First-principles data

formula & space group & case & functional & remark & result \\
\hline
monoclinic Ga2O3 & - & Sn-for-Ga substitution (Sn_{Ga}), 1×10²⁰ defects per cm³ on octahedral gallium sites, each of charge +1, ignoring scattering by free electrons and holes & HSE06 (partly with r²SCAN force constants) + T-matrix and Boltzmann transport & the same calculation in r2SCAN missed its lab check on dopants that give free carriers & mean phonon-defect scattering rate at 1.5 THz (mass perturbation only) 0.25 ns⁻¹; mean phonon-defect scattering rate at 2 THz (mass perturbation only) 1.1 ns⁻¹; mean phonon-defect scattering rate at 3 THz (mass perturbation only) 12 ns⁻¹; mean phonon-defect scattering rate at 4 THz (mass perturbation only) 29 ns⁻¹; mean phonon-defect scattering rate at 6 THz (mass perturbation only) 15 ns⁻¹ \\
3C-SiC & F-43m & Ru-for-Si substitution (Ru_{Si}), uncharged defects, concentration 1×10^20 cm^-3 & r²SCAN + T-matrix and Boltzmann transport & this method missed its lab check & mean phonon-defect scattering rate at 2 THz (mass perturbation only) 0.55 ns⁻¹; mean phonon-defect scattering rate at 3 THz (mass perturbation only) 4.0 ns⁻¹; mean phonon-defect scattering rate at 4 THz (mass perturbation only) 24 ns⁻¹; mean phonon-defect scattering rate at 6 THz (mass perturbation only) 350 ns⁻¹; mean phonon-defect scattering rate at 8 THz (mass perturbation only) 92 ns⁻¹; mean phonon-defect scattering rate at 12 THz (mass perturbation only) 57 ns⁻¹ \\
zinc-blende GaAs & - & Se-for-As substitution (Se_{As}), q = +1, n_def = 1 × 10²⁰ cm⁻³, no scattering by free carriers & r²SCAN + T-matrix and Boltzmann transport & this method missed its lab check on dopants that give free carriers & mean phonon-defect scattering rate at 0.5 THz (mass perturbation only) 3.7e-05 ns⁻¹; mean phonon-defect scattering rate at 1 THz (mass perturbation only) 0.00070 ns⁻¹; mean phonon-defect scattering rate at 1.5 THz (mass perturbation only) 0.0052 ns⁻¹; mean phonon-defect scattering rate at 2 THz (mass perturbation only) 0.038 ns⁻¹; mean phonon-defect scattering rate at 3 THz (mass perturbation only) 0.063 ns⁻¹; mean phonon-defect scattering rate at 4 THz (mass perturbation only) 0.024 ns⁻¹ \\
zinc-blende Ge0.5Si0.5 & F-43m & P-for-Ge substitution (P_{Ge}), ordered structure, +1 charge state, defect concentration 1×10²⁰ cm⁻³, electron-phonon scattering neglected & HSE06 (partly with r²SCAN force constants) + T-matrix and Boltzmann transport & the same calculation in r2SCAN missed its lab check on dopants that give free carriers; the real, disordered material conducts heat much less well & mean phonon-defect scattering rate at 0.5 THz (mass perturbation only) 0.0031 ns⁻¹; mean phonon-defect scattering rate at 1 THz (mass perturbation only) 0.050 ns⁻¹; mean phonon-defect scattering rate at 1.5 THz (mass perturbation only) 0.26 ns⁻¹; mean phonon-defect scattering rate at 2 THz (mass perturbation only) 0.94 ns⁻¹; mean phonon-defect scattering rate at 3 THz (mass perturbation only) 9.4 ns⁻¹; mean phonon-defect scattering rate at 4 THz (mass perturbation only) 37 ns⁻¹ \\